Computed values

Sn2GeSi (space group P3m1), neutral Ge-on-Si antisite (next to 1 Ge and 3 Sn), 32-atom cell, from the pure elements | LDA (remark: doubtful: it includes the strain energy of another functional's geometry) | formation energy -0.23 eV
Zn3MgO4 (space group Amm2, #38), neutral oxygen vacancy defect (next to 1 Mg and 3 Zn), 32-atom supercell, referenced to the pure elements | SevenNet-l3i5 (machine-learned potential) | formation energy 4.50 eV
CaBaSb4 (space group Pm, #6), neutral antisite calcium on the antimony sublattice (site 1 of 4), 24-atom supercell, referenced to the pure elements | PBEsol | formation energy -0.06 eV
Al3GaN4 (space group P-43m, #215), neutral nitrogen vacancy defect, 32-atom supercell, referenced to the pure elements | PBEsol+D3(BJ) (remark: doubtful: it includes the strain energy of another functional's geometry) | formation energy 5.37 eV